DFT results

trigonal ordered Mo₀.₅W₀.₅N (space group P3̄m1, no. 164), 3 + 3 superlattice | GGA-PBE | enthalpy of formation: -0.28 eV/atom
Hf2Co4SiGe (space group P4/mmm), 1 + 1 superlattice | r²SCAN (remark: doubtful: it includes the strain energy of another functional's geometry) | enthalpy of formation: -0.21 eV/atom
orthorhombic cesium gold oxide (CsAuO) (space group Cmcm, no. 63) | r²SCAN | enthalpy of formation: -0.94 eV/atom
In3GaAl2Sb3As3 (space group Pm), 2 + 2 superlattice | r²SCAN (remark: doubtful: it includes the strain energy of another functional's geometry) | enthalpy of formation: -0.32 eV/atom
rhombohedral As₂FeGaO₆ (space group R3m, no. 160) | GGA-PBE (remark: not the ground state) | enthalpy of formation: -1.27 eV/atom
rhombohedral intermetallic CoPt₂Ni₂ (space group R3m, no. 160) | GGA-PBE (remark: doubtful: it includes the strain energy of another functional's geometry) | enthalpy of formation: 0.00 eV/atom
tetragonal Cu₂OS (space group P4̄m2, no. 115) | RPBE (remark: doubtful: it includes the strain energy of another functional's geometry) | enthalpy of formation: -0.17 eV/atom
ordered GaTe₀.₅Se₀.₅, freestanding sheet | SevenNet-0 (machine-learned potential) (remark: doubtful: it includes the strain energy of another functional's geometry) | enthalpy of formation: -0.46 eV/atom
monoclinic ordered Sn₀.₂₅Si₀.₃₇₅Ge₀.₃₇₅ (space group Pm, no. 6), 1 + 1 superlattice | SevenNet-l3i5 (machine-learned potential) | enthalpy of formation: 0.08 eV/atom
tetragonal ordered TiTa₀.₅Nb₀.₅Ru₂ (space group P4/mmm, no. 123), 2 + 2 superlattice | GGA-PBEsol | enthalpy of formation: -0.50 eV/atom
orthorhombic LiSbSe₂ (space group Pmmn, no. 59) | revTPSS | enthalpy of formation: -0.70 eV/atom
A15 trivanadium silicide | GGA-PBE (remark: doubtful: it includes the strain energy of another functional's geometry) | enthalpy of formation: -0.46 eV/atom; vs observed: formation enthalpy = -150.7 kJ/mol (cubic)